First-principles data

Co4Rh3 (space group R-3m), (11-20) facet, 6.5-Å-thick slab; GAM (remark: doubtful: it includes the strain energy of another functional's geometry); surface energy per unit area: 2.28 J/m2
GeRu4Si3 (space group P4/mmm), (110) facet, 4.1-Å-thick slab; DFT (PBEsol); surface energy per unit area: 2.00 J/m2
MoTi (space group Pmmn), (100) facet, 6.6-Å-thick slab; EAM (force field); surface energy per unit area: 1.74 J/m2
Au6Cu7 (space group R-3m), (10-11) facet, 12.6-Å-thick slab; hybrid DFT (HSE06) (remark: doubtful: it includes the strain energy of another functional's geometry); surface energy per unit area: 1.03 J/m2
In3AlO6 (space group P-6m2), (11-20) surface, 5.1 Å film; r²SCAN+rVV10; surface energy per unit area: 1.46 J/m2
YZr2Ga (space group Cmcm), (110) surface, 8.3 Å film; SCAN+rVV10 (remark: doubtful: it includes the strain energy of another functional's geometry); surface energy per unit area: 1.72 J/m2
Nb2B3 (space group Cmcm), (001) surface, 4.7 Å film; optPBE-vdW (remark: doubtful: it includes the strain energy of another functional's geometry); surface energy per unit area: 3.19 J/m2
MgB2C2 (space group Pnnm), (001) surface, 6.9 Å film; r²SCAN+D3(BJ); surface energy per unit area: 2.97 J/m2
LiCeSn2 (space group Cmcm), (001) surface, 9.0 Å film; PET-OMat-S (machine-learned potential); surface energy per unit area: 0.41 J/m2
GaHfV (space group P4/nmm), (100) facet, 9.2-Å-thick slab; DFT (LDA) (remark: doubtful: it includes the strain energy of another functional's geometry); surface energy per unit area: 2.54 J/m2
Ag2In3 (space group C2/m), (100) facet, 13.5-Å-thick slab; MACE-MPA-0 (machine-learned potential); surface energy per unit area: 0.38 J/m2
C2HfN2Nb3 (space group Cm), (010) facet, 7.7-Å-thick slab; DFT (PBEsol); surface energy per unit area: 3.27 J/m2
Al2In2NP3 (space group P3m1), (11-20) facet, 3.8-Å-thick slab; DFT (PBEsol); surface energy per unit area: 0.63 J/m2
beta-Cl3CrRb, (100) facet, 12.0-Å-thick slab; DFT (PBEsol) (remark: not the ground state); surface energy per unit area: 0.12 J/m2
Co3Cu (space group R-3m), (11-20) surface, 3.7 Å film; DFT (r2SCAN); surface energy per unit area: 2.40 J/m2
In4Mg4Sn (space group I4/mmm), (001) facet, 4.4-Å-thick slab; DFT (PBEsol); surface energy per unit area: 0.64 J/m2